Calculated properties

Formula & Space group & System & Functional & Remark & Result \\
\hline
GeSb2Se2Te2 & R3m, rhombohedral & two-dimensional crystal, 1 layer & rev-vdW-DF2 & doubtful: the gap is so narrow that the bands may be crossed or inverted & computed Eg^dir 0.036 eV \\
Cd5S3SeTe & R3m & (11-20) surface, 8.5 Å film & PBE+D3(BJ) & - & computed Eg^dir 1.468 eV \\
hedenbergite (CaFeSi2O6) & - & nitrogen dopant on an oxygen site (NO) (site 1 of 3), 4.17% N & AM05 & - & net magnetic moment of the simulation cell (spin only) 17 Bohr magnetons; highest spin magnetic moment among all atomic sites 3.754 Bohr magnetons \\
InGa2AlO6 & R3 & neutral In vacancy, 40-atom cell, from the pure elements & DFT (PBE) & doubtful: it includes the strain energy of another functional's geometry & defect formation energy 7.18 eV \\